Calculated properties

1. sulfur at the coincidence-lattice interface of iridium (111) with the tantalum-terminated (0001) face of WC-type TaN, one impurity atom per 1.02 nm², near-coincidence match of 16:13 surface cells, in-plane rotation 13.9°, misfit accommodated by straining TaN 2.7% and 2.7%: RPBE (remark: the same calculation in r2SCAN missed its lab check; an idealized interface, with no sites tried inside the TaN; the conductor would break within itself first) Rice-Wang strengthening energy per solute atom (positive = strengthening, negative = embrittling), solute remaining on the Ir surface -3.72 eV
2. S-for-Mo substitution at the (114)[11̄0] symmetric tilt grain boundary in MoSi₂ with the C11b structure, solute concentration at the boundary of 1 atom/0.81 nm²: PBEsol (remark: not checked against measurements; the fracture surfaces are metastable) Rice-Wang strengthening energy per solute atom (positive = strengthening, negative = embrittling), solute in its most stable site on either fracture surface -4.18 eV
3. interstitial F at the Σ11 (113)[11̄0] STGB in CaF2-type CoSi₂, solute concentration at the boundary of 1 atom/0.94 nm²: RPBE (remark: not checked against measurements; the fracture surfaces are metastable) Rice-Wang ΔW_sep per solute, no solute migration to a better surface site after cleavage (< 0 embrittling) -1.99 eV
4. interstitial F at the coincidence interface of Si-terminated CoSi2(111) with Ti(0001), one solute atom per 0.86 nm², matched at 7:12 surface cells, rotated by 10.9°, Ti strained by -2.2% and -2.2%: RPBE (remark: the same calculation in r2SCAN missed its lab check; an idealized interface, with no sites tried inside the Ti; the partner has distorted; the fracture surfaces are metastable; the interface was relaxed in a higher electronic state; the conductor would break within itself first) Rice-Wang strengthening energy per solute atom (positive = strengthening, negative = embrittling), solute remaining on the CoSi₂ surface -0.33 eV
5. Sn at the Σ7 (21-30)[0001] symmetric tilt grain boundary in hcp Ru, one solute atom per 0.61 nm²: PBEsol (remark: only its sign in r2SCAN was checked against measurements; the host has moments that may be an artifact) Rice-Wang ΔW_sep per solute, no solute migration to a better surface site after cleavage (< 0 embrittling) -0.75 eV
6. sulfur impurity at the CSL Σ9 (114)[11̄0] symmetric tilt boundary in fcc rhodium, solute concentration at the boundary of 1 atom/1.23 nm²: PBEsol (remark: only its sign in r2SCAN was checked against measurements; the fracture surfaces are metastable) Rice-Wang strengthening energy per solute atom (positive = strengthening, negative = embrittling), solute in its most stable site on either fracture surface -3.10 eV
7. Cl substituting for W at the (211) twin boundary in C11b WSi₂, solute concentration at the boundary of 1 atom/0.85 nm²: RPBE (remark: not checked against measurements) Rice-Wang strengthening energy per solute atom (positive = strengthening, negative = embrittling), solute in its most stable site on either fracture surface -5.04 eV
8. Co substituting for Ni at the (110) twin boundary in MnP-type NiSi, one solute atom per 0.68 nm²: r2SCAN (remark: not checked against measurements; the fracture surfaces are metastable) Rice-Wang strengthening energy per solute atom (positive = strengthening, negative = embrittling), solute in its most stable site on either fracture surface 0.08 eV, W_sep(segregated) − W_sep(clean), solute at the lowest-energy site on either fracture surface 0.02 J/m², E(solute at its most stable site on either fracture surface) − E(solute substituted in bulk NiSi) 0.07 eV
9. boron solute at the Σ9 (114)[11̄0] coincidence-site-lattice symmetric tilt boundary in bcc molybdenum, solute concentration at the boundary of 1 atom/0.84 nm²: RPBE (remark: only its sign in r2SCAN was checked against measurements) Rice-Wang strengthening energy per solute atom (positive = strengthening, negative = embrittling), solute in its most stable site on either fracture surface 0.51 eV
10. B at the coincidence interface of Cu(111) with N-terminated TiN(111), one solute atom per 0.66 nm², matched at 4:3 surface cells, rotated by 30°, TiN strained by -2.4% and -2.4%: PBEsol (remark: the same calculation in r2SCAN missed its lab check; an idealized interface, with no sites tried inside the TiN) Rice-Wang strengthening energy per solute atom (positive = strengthening, negative = embrittling), solute remaining on the Cu surface 1.41 eV
11. rhenium at the coincidence-lattice interface of molybdenum (110) with the nitrogen-terminated (0001) face of WC-type TaN, one impurity atom per 1.05 nm², near-coincidence match of 15:14 surface cells, in-plane rotation 0.4°, misfit accommodated by straining TaN 1.4% and -0.7%: r2SCAN (remark: this method missed its lab check; an idealized interface, with no sites tried inside the TaN; the fracture surfaces are metastable; may not be fully relaxed) Rice-Wang strengthening energy per solute atom (positive = strengthening, negative = embrittling), solute remaining on the TaN surface 0.95 eV, change in work of separation per unit area, solute on the TaN fracture surface 0.14 J/m²
12. interstitial F atom at the coincidence interface formed by the Al₃Sc(111) and Ti(0001) surfaces, one solute per 0.87 nm² of interface, lattice-matched at 1:4 surface cells with a 0° twist, mismatch strain of -1.6% and -1.6% taken up by Ti: r2SCAN (remark: this method missed its lab check; an idealized interface, with no sites tried inside the Ti; the conductor would break within itself first) Rice-Wang strengthening energy per solute atom (positive = strengthening, negative = embrittling), solute remaining on the Ti surface -2.13 eV, change in work of separation per area for cleavage that leaves the solute on titanium -0.39 J/m²
13. O at the coincidence heterointerface of Rh(111) on Si-terminated 3C-SiC(111), one impurity atom per 0.75 nm², near-coincidence match of 4:3 surface cells, in-plane rotation 30°, misfit accommodated by straining SiC 0.7% and 0.7%: PBEsol (remark: the same calculation in r2SCAN missed its lab check; an idealized interface, with no sites tried inside the SiC; the conductor would break within itself first; includes a transfer of charge that parted faces wouldn't have) Rice-Wang strengthening energy per solute atom (positive = strengthening, negative = embrittling), solute remaining on the SiC surface -3.57 eV
14. Pb at the Σ5 (310)[001] symmetric tilt grain boundary in fcc Cu, one solute atom per 0.81 nm²: PBEsol (remark: only its sign in r2SCAN was checked against measurements) Rice-Wang ΔW_sep per solute, no solute migration to a better surface site after cleavage (< 0 embrittling) -0.91 eV
15. interstitial N at the coincidence interface of tetragonal MoSi2(110) with bcc Ta(110), one solute atom per 1.06 nm², matched at 3:7 surface cells, rotated by 24.7°, Ta strained by 1.4% and -3.1%: r2SCAN (remark: this method missed its lab check; an idealized interface, with no sites tried inside the Ta; the conductor would break within itself first) Rice-Wang strengthening energy per solute atom (positive = strengthening, negative = embrittling), solute remaining on the MoSi₂ surface 0.74 eV, change in work of separation per unit area, solute on the MoSi₂ fracture surface 0.11 J/m²
16. Cu segregated to the coincidence interface between Ru(0001) and Si-terminated 3C-SiC(111), one impurity atom per 0.76 nm², near-coincidence match of 4:3 surface cells, in-plane rotation 30°, misfit accommodated by straining SiC 1.4% and 1.4%: RPBE (remark: the same calculation in r2SCAN missed its lab check; an idealized interface, with no sites tried inside the SiC; includes a transfer of charge that parted faces wouldn't have) Rice-Wang strengthening energy per solute atom (positive = strengthening, negative = embrittling), solute remaining on the SiC surface -0.25 eV
17. S on the Al sublattice at the Σ7 (321)[1̄11] symmetric tilt GB of CsCl-ordered RuAl, solute concentration at the boundary of 1 atom/1.00 nm²: PBEsol (remark: not checked against measurements) Rice-Wang strengthening energy per solute atom (positive = strengthening, negative = embrittling), solute in its most stable site on either fracture surface -0.84 eV
18. interstitial N at the coincidence interface of C54 TiSi2(001) with two sheets of graphene, one solute atom per 0.59 nm², matched at 1:4 surface cells, rotated by 0.1°, graphene strained by -2.8% and -3.4%, with a the shortest axis and c the longest: RPBE+D4 (remark: the same calculation in r2SCAN missed its lab check; an idealized interface, with no sites tried inside the graphene) change in ideal cleavage energy per impurity atom with the impurity staying on graphene (Rice–Wang, negative if weakening) 5.41 eV
19. substitutional Si on Ni sites at the NiAl(110)/O-terminated α-quartz SiO₂(0001) coincidence interface, one impurity atom per 1.74 nm², near-coincidence match of 15:8 surface cells, in-plane rotation 30°, misfit accommodated by straining SiO₂ 2.9% and 0.8%: RPBE (remark: the same calculation in r2SCAN missed its lab check; an idealized interface, with no sites tried inside the SiO2; the partner has distorted; the conductor would break within itself first; the fracture surfaces are metastable; the bare oxygen-rich face may have a lower form) Rice-Wang strengthening energy per solute atom (positive = strengthening, negative = embrittling), solute remaining on the NiAl surface 0.04 eV
20. interstitial O at the coincidence interface of Al-terminated θ-CuAl2(001) with two sheets of graphene, 1 solute atom/1.08 nm², supercell matching 3:20 surface cells, rotation θ = 15°, ε(graphene) = 3.5%, -0.4%: RPBE+D4 (remark: the same calculation in r2SCAN missed its lab check; an idealized interface, with no sites tried inside the graphene) change in ideal cleavage energy per impurity atom with the impurity staying on graphene (Rice–Wang, negative if weakening) 5.22 eV
21. interstitial F at the Si-terminated CoSi₂(111) ∥ N-terminated WC-prototype TaN(0001) coincidence interface, one impurity atom per 0.86 nm², near-coincidence match of 7:12 surface cells, in-plane rotation 10.9°, misfit accommodated by straining TaN -2.2% and -2.2%: RPBE (remark: the same calculation in r2SCAN missed its lab check; an idealized interface, with no sites tried inside the TaN; a lower structure may exist; the clean interface may be only metastable; the fracture surfaces are metastable; the conductor would break within itself first) Rice-Wang strengthening energy per solute atom (positive = strengthening, negative = embrittling), solute remaining on the TaN surface -2.94 eV
22. Cl substituting for Co at the coincidence interface of Si-terminated CoSi2(111) with N-terminated wurtzite AlN(000-1), one impurity atom per 1.10 nm², near-coincidence match of 9:13 surface cells, in-plane rotation 13.9°, misfit accommodated by straining AlN 0.7% and 0.7%: RPBE (remark: the same calculation in r2SCAN missed its lab check; an idealized interface, with no sites tried inside the AlN; the conductor would break within itself first) Rice-Wang strengthening energy per solute atom (positive = strengthening, negative = embrittling), solute remaining on the CoSi₂ surface -2.14 eV
23. Ti_Al at the Σ5 (310)[001] STGB of CsCl-type RhAl, solute concentration at the boundary of 1 atom/0.84 nm²: RPBE (remark: not checked against measurements) Rice-Wang strengthening energy per solute atom (positive = strengthening, negative = embrittling), solute in its most stable site on either fracture surface -0.07 eV
24. Ti substituting for Sc at the Σ3 (112)[1-10] symmetric tilt grain boundary in L12 Al3Sc, one solute atom per 1.64 nm²: RPBE (remark: not checked against measurements; the cut leaves faces that lie above the crystal's plain ones) Rice-Wang ΔW_sep per solute, no solute migration to a better surface site after cleavage (< 0 embrittling) 0.63 eV
25. P substituting for Sc at the coincidence interface of Al3Sc(111) with N-terminated WC-type TaN(0001), one solute atom per 0.87 nm², matched at 1:4 surface cells, rotated by 0°, TaN strained by -1.6% and -1.6%: RPBE (remark: the same calculation in r2SCAN missed its lab check; an idealized interface, with no sites tried inside the TaN; the conductor would break within itself first; the fracture surfaces are metastable) Rice-Wang strengthening energy per solute atom (positive = strengthening, negative = embrittling), solute remaining on the Al₃Sc surface -0.31 eV
26. S at the Σ5 (001) twist grain boundary in fcc Ir, one solute atom per 0.74 nm²: RPBE (remark: only its sign in r2SCAN was checked against measurements) Rice-Wang ΔW_sep per solute, no solute migration to a better surface site after cleavage (< 0 embrittling) -2.93 eV
27. interstitial oxygen at the commensurate interface between tetragonal-phase WSi₂(110) and silicon-terminated 3C-SiC(111), one impurity atom per 0.71 nm², near-coincidence match of 4:9 surface cells, in-plane rotation 0.2°, misfit accommodated by straining SiC -1.7% and -2.5%: RPBE (remark: the same calculation in r2SCAN missed its lab check; an idealized interface, with no sites tried inside the SiC) Rice-Wang strengthening energy per solute atom (positive = strengthening, negative = embrittling), solute remaining on the WSi₂ surface -0.59 eV
28. C at the coincidence interface of Rh(111) with two sheets of graphene, one solute atom per 0.81 nm², matched at 13:16 surface cells, rotated by 13.9°, graphene strained by -1.6% and -1.6%: r2SCAN+rVV10 (remark: the same calculation in r2SCAN missed its lab check; an idealized interface, with no sites tried inside the graphene; the host has moments that may be an artifact; may not be fully relaxed) change in ideal cleavage energy per impurity atom with the impurity staying on graphene (Rice–Wang, negative if weakening) 5.87 eV, change in the work of separation per area (solute on the graphene fracture surface) 1.16 J/m²
29. Al substituting for Ni at the Σ11 (113)[1-10] symmetric tilt grain boundary in fluorite NiSi2, one solute atom per 0.72 nm²: r2SCAN (remark: not checked against measurements) Rice-Wang ΔW_sep per solute, no solute migration to a better surface site after cleavage (< 0 embrittling) -1.50 eV, change in work of separation per unit area (solute left in its as-cleaved position) -0.33 J/m², energy to transfer the solute from a substitutional site in bulk NiSi₂ to the free-surface site where cleavage leaves it -2.02 eV
30. interstitial C at the CoAl(110)/Si-terminated 3C-SiC(111) interface, one impurity atom per 0.90 nm², near-coincidence match of 8:11 surface cells, in-plane rotation 12.4°, misfit accommodated by straining SiC 3.1% and -3.3%: r2SCAN (remark: this method missed its lab check; an idealized interface, with no sites tried inside the SiC; the host has moments that may be an artifact; may not be fully relaxed; the interface was relaxed in a higher electronic state) Rice-Wang strengthening energy per solute atom (positive = strengthening, negative = embrittling), solute remaining on the CoAl surface -0.18 eV, change in work of separation per unit area, solute on the CoAl fracture surface -0.03 J/m²
31. interstitial N at the coincidence interface of tetragonal WSi2(110) with Ti-terminated TiN(111), one solute atom per 0.71 nm², matched at 4:9 surface cells, rotated by 0.2°, TiN strained by 1.2% and 0.4%: RPBE (remark: the same calculation in r2SCAN missed its lab check; an idealized interface, with no sites tried inside the TiN; the conductor would break within itself first) Rice-Wang strengthening energy per solute atom (positive = strengthening, negative = embrittling), solute remaining on the TiN surface -2.02 eV
32. S at the coincidence interface of Ru(0001) with β-Si3N4(0001), one solute atom per 1.58 nm², matched at 25:3 surface cells, rotated by 30°, Si3N4 strained by 2.6% and 2.6%: PBEsol (remark: the same calculation in r2SCAN missed its lab check; an idealized interface, with no sites tried inside the Si3N4; includes a transfer of charge that parted faces wouldn't have) Rice-Wang strengthening energy per solute atom (positive = strengthening, negative = embrittling), solute remaining on the Si₃N₄ surface 0.43 eV